Computed values

When a Si atom (bonded to 1 O at 1.65 Å, 1 Cl at 2.08 Å and 2 Si at 2.29 to 2.31 Å; bonded to the added Cl; 0.8 Å into the Si from the Si/SiO2 interface at the channel's upper face) at a Si dangling bond (backed by two Si and one O) with added Cl (charge 0; 0.2 Å into the Si from the Si/SiO2 interface at the channel's upper face) in a stack of (001) silicon with HfO₂ over an interlayer of SiO₂ is calculated with r2SCAN ΔSCF on HSE06 geometries (remark: atoms' shifts narrowly missed their lab check; one small model of the interface; the frozen core made Si's shifts 12% too large in test molecules), the Si 2p core-level shift relative to the mean binding energy inside defect-free Si is 1.72 eV.
When the gas-phase conversion of InF₃ to InF₂I via protonolysis by HI with release of HF is calculated with PBE0-D3(BJ)//ωB97X-D3(BJ), the ΔH of reaction at 298 K is -101.5 kJ/mol.
We ran r2SCAN+rVV10 on Br-covered Mo(110) at a coverage of 4.8 Br atoms/nm², starting from the clean surface (surface unit cell of 0.84 nm²) (remark: from a provisional projection) and found that its pre-modification mean ICOHP of the Mo-Mo back bonds that survive, at surface Mo that becomes bonded to 1 added Br is -2.27 eV and its post-modification mean ICOHP of surviving Mo-Mo back bonds at surface Mo bonded to 1 added Br is -2.18 eV.
We ran LAK on r2SCAN geometries on a Zn atom (with a share of the trapped electrons; neighbours O at 1.92, 2.10 and 2.19 Å; nearest metal In at 2.68 Å; 1.73 Å from the defect) at an O vacancy (charge 0; the missing O was bonded to 1 In and 3 Zn; nearest metals In at 1.4 Å, Zn at 1.7 Å, Zn at 2.1 Å, Zn at 2.4 Å and Ga at 3.7 Å) in InGaZnO₄ (amorphous, quench rate = 270 K/ps) (remark: such values missed their lab check; a learned potential made the glass) and found that its ⁶⁷Zn quadrupolar coupling constant C_Q is -28.6 MHz and its η (EFG) is 0.61.